DFT results

In2Te5 (diindium pentatelluride) in I4/m, #87, -1.5% (001) biaxial strain
functional: r2SCAN
lowest optical phonon at the zone centre (negative if imaginary): 45.50 cm⁻¹
mean electronic relative permittivity: 12.01
long-wavelength refractive index (mean over directions): 3.466

AlPt7 in Fm-3m, #225
functional: r2SCAN
remark: doubtful
density of states within about 0.2 eV of the Fermi level: 1.046 states/eV per atom

BrCl5Cs2Sn in I4mm, #107
functional: rMGGAC
remark: doubtful
hole mass (harmonic mean over directions): 1.631 m_e

YTi3 in Cmcm, on the lattice of ScTi3
functional: HSE12s
density of states within about 0.2 eV of the Fermi level: 0.679 states/eV per atom